According to r2SCAN meta-GGA, Ni2MgLa2 (P4/mbm) has a phonon-limited resistivity at 300 K along the most conductive direction (r2SCAN) of 58.12 μΩ·cm.
At the r²SCAN, of the electrons alone, at long wavelengths level, AgScSe2 (R-3m) shows a n_max − n_min of 0.195 and a refractive index of 3.058.